Calculated properties

r2SCAN+rVV10//rev-vdW-DF2 predicts that the reaction cyclo[CH(SiI3)CHCHCHCH]* → (Cp)* + SiI3* on Si-terminated C49-TiSi2(021) (axes a < c < b) (remark: not checked against measurements; the surface itself rearranges; an adsorbate has partly split) has an energy change of the surface reaction, each species adsorbed on its own of -0.55 eV.

RPBE//rev-vdW-DF2 predicts that the surface reaction H2O* → OH* + H* on the (110) face of molybdenum with 1.1 preadsorbed C6H5CH3 per nm² (simulation cell of 1.75 nm² in the surface plane) (remark: not checked against measurements) has an energy change of the surface reaction, each species adsorbed on its own of -1.17 eV.

RPBE//r2SCAN+rVV10 predicts that the reaction O-H* + Hf(NMe2)4 → O-Hf(NMe2)3* + HNMe2 (first ligand exchange) on hydroxylated HfO2(-111) of the monoclinic phase, with 2.3 terminal and 2.3 bridging OH groups and 2.3 H2O per nm² (periodic cell with a 1.31 nm² cross section) (remark: not checked against measurements) has a reaction energy from separated reactants to separated products of 0.79 eV, a net energy change from isolated reactants to isolated products at the most favorable site examined of -0.31 eV, a ΔE_rxn from separated reactants to products still adsorbed on the surface of 1.64 eV and a volatile by-product desorption energy of -0.85 eV.

rev-vdW-DF2 predicts that the reaction Si3H8* → SiH3SiH2SiH2* + H* on Ni-terminated δ-Ni2Si(100) (axes b < a < c) precovered with 5.7 Cl per nm² (1.05 nm² cell) (remark: not checked against measurements; an adsorbed state may be short-lived; it may split as it lands; an adsorbate has partly split) has an energy change of the surface reaction, each species adsorbed on its own of -0.54 eV.

HSE06-D3(BJ)//r2SCAN+rVV10 predicts that the etch step (*Ge)GeBr3 → *GeBr + GeBr2(g) (GeBr2 leaving) on Ge(111), with one H on each top Ge atom (1.25 nm² cell) (remark: r2SCAN+rVV10 missed its lab check on desorption) has an energy change on reaction to the separated products of 1.27 eV.

RPBE//rev-vdW-DF2 predicts that P(CH3)2* → PCH3* + CH3* on the Al/Cu-terminated θ-CuAl2(101) surface (remark: not checked against measurements) has an energy change of the surface reaction, each species adsorbed on its own of 0.05 eV.

r2SCAN+rVV10//rev-vdW-DF2 predicts that the reaction Al(CH3)2* + Ti(CH3)Cl3* → Al(CH3)2Cl* + Ti(CH3)Cl2* on Al-terminated Al3Ti(110) (remark: this method puts whole depositions too far uphill; an adsorbate has partly split; may include the slab's own magnetism) has an energy change of the surface reaction, each species adsorbed on its own of 0.40 eV.

r2SCAN+rVV10//rev-vdW-DF2 gives SiI3CH2CHCH2(ads) → CH2CHCH2(ads) + SiI3(ads) on mixed-terminated (Co/Si) CoSi2(110) (remark: not checked against measurements) an energy change of the surface reaction, each species adsorbed on its own of -0.93 eV.

RPBE//r2SCAN+rVV10 gives the reaction O-SiH2Cl* + H2O → O-SiH2(OH)* + HCl (co-reactant's ligand exchange; following O-H* + SiH2Cl2 → O-SiH2Cl* + HCl; the grafted Si is bonded to one O of the surface) on amorphous InGaZnO4 with an areal OH density of 6.9 groups/nm² (1.16 nm² slab cell) (remark: not checked against measurements; one patch of a glass that a learned potential made; other bonds change too) a reaction energy from separated reactants to separated products of -0.07 eV, a reaction energy to the adsorbed product state, referenced to the separated reactants, before desorption of 0.76 eV and an energy of desorption of the gaseous product of -0.83 eV.

optB88-vdW//rev-vdW-DF2 predicts that the reaction Al(N(CH3)2)2(Cp)* → Al(N(CH3)2)(Cp)* + N(CH3)2* on Al/Cu-terminated η2-CuAl(001) (axes b < c < a) (remark: this method puts whole depositions too far uphill; an adsorbate's ring lies on the surface, and has nearly left its metal) has an energy change of the surface reaction, each species adsorbed on its own of 0.29 eV.

RPBE//rev-vdW-DF2 predicts that the reaction SiCl2N(CH3)2* → N(CH3)2* + SiCl2* on Ni/Si-terminated NiSi(010) (axes b < a < c) (remark: not checked against measurements) has an energy change of the surface reaction, each species adsorbed on its own of -0.30 eV.

r2SCAN+rVV10//rev-vdW-DF2 predicts that the reaction Al(CH3CH(CH2)CH3)3* + Ni(tmeda)Cl2* → Al(CH3CH(CH2)CH3)3Cl* + Ni(tmeda)Cl* on Al-terminated NiAl(100) (tmeda: tetramethylethylenediamine) (remark: this method puts whole depositions too far uphill) has an energy change of the surface reaction, each species adsorbed on its own of 0.02 eV.

rev-vdW-DF2//r2SCAN+rVV10 gives the etch step (*N)2(*NH)Si(NH2) + HF(g) + NH3(g) → (*N)2SiF(NH2)···*NH2 + NH3(g) (HF adding across the Si-N back bond (to *NH), with NH3 as the proton's relay) on NH2/NH-terminated a-Si3N4 (4.3 NH2 nm⁻², 4.3 NH nm⁻²) (at the Si initially bonded to N at 1.71, 1.71, 1.81 and 1.85 Å, 1.16 nm² cell) (remark: not checked against measurements; its edge-sharing tetrahedra may be unusually reactive; one patch of a glass that a learned potential made; one site of one small amorphous model; other bonds change too; the surface is metastable, as it has a lower form) a reaction energy from separated reactants to separated products of -2.69 eV, an E(adsorbed products) − E(separated reactants) of -3.33 eV and a desorption energy E_des of the volatile product of 0.64 eV.

rev-vdW-DF2 gives the reaction Zr(CH2)(CH3)* → Zr(CH3)* + CH2* on Al-terminated D0₂₃-ZrAl3(110) (remark: this method puts whole depositions too far uphill) an energy change of the surface reaction, each species adsorbed on its own of 0.21 eV.

rev-vdW-DF2//r2SCAN+rVV10 gives the reaction S (adatom) + Si (top layer) → S (top layer) + Si (adatom) (an adatom's exchange into the top layer) on clean Si(001)-(2×1) under +3.0% biaxial strain (2.51 nm² slab cell) (remark: not checked against measurements; a bare dimer is flat rather than buckled in some state; on this stretched face a flat dimer may be lower) a Δ_rE of 1.08 eV and a ΔE to the best-site product found of 0.73 eV.

optB88-vdW//rev-vdW-DF2 gives the reaction Al(acac)(CH3)* → Al(acac)* + CH3* on Al/Ru-terminated RuAl(110) (acac: acetylacetonate) (remark: this method puts whole depositions too far uphill) an energy change of the surface reaction, each species adsorbed on its own of 0.41 eV.